{"compound": "In3Ni2Co", "space_group": "P4/mmm", "method": "r2SCAN", "remark": "doubtful: two programs disagree under PBEsol", "crystal density [g cm⁻³]": 9.453}
{"compound": "InGaAlS3", "space_group": "Cm", "method": "r²SCAN+D3(BJ)", "crystal density [g cm⁻³]": 3.674, "average nearest-neighbour interatomic distance [angstrom]": 2.343, "a-axis length [angstrom]": 16.13, "b-axis length [angstrom]": 3.661, "unit-cell parameter c [angstrom]": 9.657, "conventional-cell β [deg]": 102.7}
{"compound": "CaCu2GeTe4", "space_group": "Ama2", "method": "PBEsol", "crystal density [g cm⁻³]": 5.891, "average nearest-neighbour interatomic distance [angstrom]": 2.622, "a-axis length [angstrom]": 10.44, "b-axis length [angstrom]": 8.237, "unit-cell parameter c [angstrom]": 9.842}
{"compound": "Zr2C (dizirconium carbide)", "space_group": "P-3m1", "method": "r2SCAN", "crystal density [g cm⁻³]": 6.163, "average nearest-neighbour interatomic distance [angstrom]": 2.303, "a-axis length [angstrom]": 3.331, "unit-cell parameter c [angstrom]": 5.453, "average distance from the Zr site to its 3 nearest neighbors [angstrom]": 2.303}